Within r²SCAN+rVV10 shifted to the HSE06 gap, Cl6Fr2Np [P-3m1] is found to have a refractive index at 589 nm (E ⊥ c) of 1.77 and a n_c(589 nm) of 1.76.

ternary skutterudite Rh2Ge3Se3 [R-3] was studied in r²SCAN shifted to the HSE06 gap, where its refractive index at 589 nm (E ⊥ c) equals 4.80 and its n_c(589 nm) equals 4.65.

Within r²SCAN shifted to the HSE06 gap, Sr2NpO2N2 [I4/mmm] is found to have a refractive index at 589 nm (E ⊥ c) of 2.89 and a n_c(589 nm) of 2.34.

Within r²SCAN+rVV10 shifted to the HSE06 gap, Ba5HP3 [P63/mcm] is found to have a refractive index at 589 nm (E ⊥ c) of 3.73 and a n_c(589 nm) of 3.12.